## fluorinated m-HfO2(-111), F areal density 18.3 × 10¹⁴ cm⁻², reaction Hf(CH3CN)* + 4 F* → Hf vacancy + HfF4(CH3CN)(g) at a top Hf atom (originally bonded to 6 F; already out on the surface, 6.3 Å from its lattice site), in a rebuilt form of the surface, 1.31 nm² cell
rev-vdW-DF2//r²SCAN+rVV10 results
remark: not checked against measurements; the surface has many rebuilt forms, and lower ones may exist; the surface is metastable, as it has a lower form
energy required for desorption of the etch product: 2.24 eV